Simulation summary

- CaGaAlSe₄ (space group P4/nbm, tetragonal), at 600 K: r2SCAN+rVV10 frequency below which phonons contribute 50% of κ_L in 100 nm grains 56 cm-1, frequency below which phonons contribute 90% of κ_L in 100 nm grains 183 cm-1
- CuInAl₄S₈ (space group R3m, rhombohedral), at 600 K: r2SCAN frequency below which phonons contribute 50% of κ_L in 100 nm grains 58 cm-1, frequency below which phonons contribute 90% of κ_L in 100 nm grains 189 cm-1
- CaMg6ZnO8 (space group P4/mmm), at 300 K: r2SCAN frequency below which phonons contribute 50% of κ_L in 100 nm grains 137 cm-1, frequency below which phonons contribute 90% of κ_L in 100 nm grains 374 cm-1
- praseodymium oxyselenide (Pr₂O₂Se) (space group P-3m1, trigonal), at 600 K: r2SCAN frequency below which phonons contribute 50% of κ_L in 100 nm grains 85 cm-1, frequency below which phonons contribute 90% of κ_L in 100 nm grains 135 cm-1
- Ba₂LaAlS₅ (space group Cmc2₁, orthorhombic), at 600 K: r2SCAN+rVV10 frequency below which phonons contribute 50% of κ_L in 100 nm grains 49 cm-1, frequency below which phonons contribute 90% of κ_L in 100 nm grains 145 cm-1
- La₂CuTiS₅ (space group Cmc2₁, orthorhombic), at 300 K: r2SCAN frequency below which phonons contribute 50% of κ_L in 100 nm grains 56 cm-1, frequency below which phonons contribute 90% of κ_L in 100 nm grains 132 cm-1
- BaSe2 (space group C2/c), at 300 K: r2SCAN+rVV10 frequency below which phonons contribute 50% of κ_L in 100 nm grains 42 cm-1, frequency below which phonons contribute 90% of κ_L in 100 nm grains 93 cm-1
- ordered CdSe₀.₅S₀.₅ (space group P-4m2, tetragonal), at 300 K: r2SCAN+rVV10 frequency below which phonons contribute 50% of κ_L in 100 nm grains 38 cm-1, frequency below which phonons contribute 90% of κ_L in 100 nm grains 101 cm-1
- La₂Te₂S (space group Cmc2₁, orthorhombic), at 300 K: r2SCAN+rVV10 frequency below which phonons contribute 50% of κ_L in 100 nm grains 49 cm-1, frequency below which phonons contribute 90% of κ_L in 100 nm grains 103 cm-1
- ordered Ba₀.₈Ca₀.₂Se (space group R-3m, rhombohedral), at 300 K: r2SCAN+rVV10 frequency below which phonons contribute 50% of κ_L in 100 nm grains 60 cm-1, frequency below which phonons contribute 90% of κ_L in 100 nm grains 104 cm-1
- MgSn₂O₃ (space group Pnma, orthorhombic), at 600 K: r2SCAN frequency below which phonons contribute 50% of κ_L in 100 nm grains 62 cm-1, frequency below which phonons contribute 90% of κ_L in 100 nm grains 153 cm-1
- MgZrPt₂Sb₂ (space group I-42d, tetragonal), at 300 K: r2SCAN frequency below which phonons contribute 50% of κ_L in 100 nm grains 58 cm-1, frequency below which phonons contribute 90% of κ_L in 100 nm grains 115 cm-1